Computed values

LDA predicts that Al4PSbAs2 (Cm) (remark: doubtful: it includes the strain energy of another functional's geometry) has an energy of mixing ΔE_mix (reference states: Al4PAs3 and Al4PSb3, both in space group Cm) of 18.98 meV/atom. LDA predicts that Al4PSb2As (Cm, No. 8) (remark: doubtful: it includes the strain energy of another functional's geometry) has an energy of mixing ΔE_mix (reference states: Al4PAs3 and Al4PSb3, both in space group Cm) of 6.680 meV/atom.